Simulation summary

Formula  Space group  System  Method  Remark  Strain-induced change in total energy [meV atom⁻¹]  Average in-plane stress (tensile positive) [GPa]
zinc-blende AlAs  F-43m  -1% biaxial strain in the (001) plane  PBEsol  -  1.611  -1.109
WRhNi2  I4/mmm  -1% biaxial strain in the (100) plane  MACE-MPA-0 (machine-learned potential)  -  2.997  -3.797
CsLaS2  R-3m  -0.8% biaxial strain in the (11-20) plane  PBEsol  -  1.108  -0.660
MnPd₁₁  Immm  -1.6% (001) biaxial strain  PET-OMat-S (machine-learned potential)  not the ground state  3.073  -2.139